Calculated properties

As2Te2Se (R-3m), Cr on As's site; the study of a defect (r²SCAN+rVV10, against HSE06's band edges); defect formation enthalpy at mid-gap EF under the growth conditions most favourable to the defect 0.28 eV
rhombohedral Bi₃ScO₆ (R-3), strontium-for-scandium substitution; the study of a defect (r²SCAN, against HSE06's band edges); defect formation enthalpy at mid-gap EF under the growth conditions most favourable to the defect 0.15 eV
Sr2Sc2O5 (C2/m), Ge on Sc's site; the study of a defect (r²SCAN, against HSE06's band edges); defect formation enthalpy at mid-gap EF under the growth conditions most favourable to the defect 0.63 eV
cubic In₇GaP₈ (F-43m), copper at an interstitial site; the study of a defect (r²SCAN+rVV10, against HSE06's band edges); defect formation enthalpy at mid-gap EF under the growth conditions most favourable to the defect 1.00 eV; formation energy of the interstitial with the Fermi level at midgap, referenced to the pure element 1.00 eV
monoclinic Zn₃Mo₂O₉ (P2₁/m), selenium at an interstitial site; the study of a defect (r²SCAN, against HSE06's band edges); defect formation enthalpy at mid-gap EF under the growth conditions most favourable to the defect 2.46 eV; formation energy of the interstitial with the Fermi level at midgap, referenced to the pure element 2.46 eV
MgBeSi2P4 (I-4), Co on Si's site; the study of a defect (r²SCAN, against HSE06's band edges); defect formation enthalpy at mid-gap EF under the growth conditions most favourable to the defect 2.14 eV; E_form (lowest-energy defect site, midgap EF, growth conditions favouring the defect) 2.14 eV
rhombohedral Y₃IrO₆ (R-3), nitrogen at an interstitial site; the study of a defect (r²SCAN, against HSE06's band edges, with one trapped carrier's self-interaction removed); defect formation enthalpy at mid-gap EF under the growth conditions most favourable to the defect 2.97 eV; formation energy of the interstitial with the Fermi level at midgap, referenced to the pure element 1.94 eV
ZnIn2SnAs4 (I-42m), interstitial O; the study of a defect (r²SCAN+rVV10, against HSE06's band edges); defect formation enthalpy at mid-gap EF under the growth conditions most favourable to the defect 1.62 eV; formation energy of the interstitial with the Fermi level at midgap, referenced to the pure element -1.11 eV
Ag2GeTe2S (Cmc21), interstitial Si; the study of a defect (r²SCAN+rVV10, against HSE06's band edges); defect formation enthalpy at mid-gap EF under the growth conditions most favourable to the defect 2.12 eV; formation energy of the interstitial with the Fermi level at midgap, referenced to the pure element 0.92 eV
tetragonal Li₆ZnO₄ (P4₂/nmc), nitrogen-for-oxygen substitution; the study of a defect (r²SCAN+rVV10, against HSE06's band edges); defect formation enthalpy at mid-gap EF under the growth conditions most favourable to the defect 2.73 eV
MgSnAsP (I212121), Cr on Sn's site; the study of a defect (r²SCAN+rVV10, against HSE06's band edges); defect formation enthalpy at mid-gap EF under the growth conditions most favourable to the defect 1.98 eV
orthorhombic BaTe₂O₆ (Cmcm), zirconium-for-tellurium substitution; the study of a defect (r²SCAN, against HSE06's band edges, with one trapped carrier's self-interaction removed); defect formation enthalpy at mid-gap EF under the growth conditions most favourable to the defect 1.21 eV; E_form (lowest-energy defect site, midgap EF, growth conditions favouring the defect) 1.21 eV
zinc-blende InAs, calcium-for-indium substitution; the study of a defect (r²SCAN+rVV10, against HSE06's band edges); defect formation enthalpy at mid-gap EF under the growth conditions most favourable to the defect 1.78 eV
Sr7W4O19 (C2/m), interstitial Co; the study of a defect (r²SCAN, against HSE06's band edges); defect formation enthalpy at mid-gap EF under the growth conditions most favourable to the defect -0.47 eV; interstitial incorporation energy of cobalt from its elemental phase, with the Fermi level at the centre of the band gap -0.47 eV
MgHgSi2P4 (I-4), interstitial Se; the study of a defect (r²SCAN, against HSE06's band edges); defect formation enthalpy at mid-gap EF under the growth conditions most favourable to the defect 3.38 eV; formation energy of the interstitial with the Fermi level at midgap, referenced to the pure element 2.11 eV
PtSi64 (R-3m), interstitial Cu; the study of a defect (r²SCAN, against HSE06's band edges); defect formation enthalpy at mid-gap EF under the growth conditions most favourable to the defect 1.10 eV; formation energy of the interstitial with the Fermi level at midgap, referenced to the pure element 1.00 eV